{"compound": "AsTeCl", "space_group": "P63mc", "method": "r2SCAN+D4", "calculated difference between the minimum direct gap and the fundamental band gap of the freestanding monolayer [eV]": 0.32, "ionisation energy of a free-standing layer [eV]": 6.39, "vacuum potential step across an isolated monolayer [eV]": 1.76, "calculated band gap shift of the free-standing single layer relative to the bulk [eV]": 0.65, "net sheet magnetisation of a free-standing layer [μB per nm²]": 0}
{"compound": "NaCu₅S₃ (sodium copper sulfide)", "space_group": "#182", "lab value": "optical gap 0.49 eV (hydrothermally synthesised, diffuse reflectance)", "method": "r2SCAN+rVV10", "calculated electronic band gap [eV]": 0.0}